DFT results

| compound | space group | case | theory | remark | result |
|---|---|---|---|---|---|
| alpha-quartz SiO2 | P3221 | N on O's site next to N on O's site, in its lowest form at each charge | DD-r2SCAN | the supercell may bias an open shell's anisotropy; depends on the cell's size; not checked against measurements | lowest eigenvalue of the elastic dipole tensor in charge state +1, with the Fermi level at the VBM (positive for lattice expansion) -15.0 eV; P2 (principal elastic dipole components ordered P1 ≤ P2 ≤ P3, positive = expansive), q = +1, EF = E_VBM -7.8 eV; maximum eigenvalue of the elastic dipole tensor Pij for q = +1 and EF = E_VBM (positive = expansive) 2.6 eV |
| nickel monoaluminide | Pm-3m, #221 | titanium atoms randomly occupying aluminum lattice sites, Al-site fraction 6%, overall site fraction 2.8/100 | DFT-PBEsol | - | density 6.11 g/cm^3; volumetric strain with respect to the ideal crystal with an equal number of sites (error bar of at least 0.5 percentage points) 1.1 % |
| O vacancy in the near-interface region of amorphous HfO₂ on a single MoS₂ layer | - | 4-coordinated site (all Hf) in amorphous HfO₂, 3.0 Å away from interface 2 | HSE06+D3(BJ) | one site in one model | total spin moment in charge state +1 1 μB; nearest Hf–Hf spacing across the vacancy for q = +1 3.30 Å; Hirshfeld spin moment of the Hf atom carrying the most spin, charge state +1 0.28 μB |
| the reaction SiH2I2* → SiHI2* + H* on Si-terminated IrSi(011) (axes b < a < c) precovered with 4.4 PF3 per nm² | - | 1.57 nm² cell | optB88-vdW//rev-vdW-DF2 | the same calculation in rev-vdW-DF2 missed its lab check on clean surfaces' barriers; the barrier may be too low, as DFT didn't follow the whole path | activation energy from the adsorbed reactant 1.47 eV; energy of the activated complex relative to the reactant in the gas phase 0.94 eV |